Computed values

formula	symmetry	system	functional	remark	V/N [Å^3/atom]
tetragonal Cr-Fe-Hg-Zn compound CrFeHgZn	P4mm, No. 99	at p = 8 GPa	GGA-PBEsol	not the ground state	13.8